Computed values

r2SCAN+rVV10 run on C₁₀H₂₄GaN₃ (P1̄, triclinic) finished: cell volume per atom = 8 Å³/atom
r2SCAN+U run on La₂MgWO₆ (P1̄, triclinic) finished: cell volume per atom = 13 Å³/atom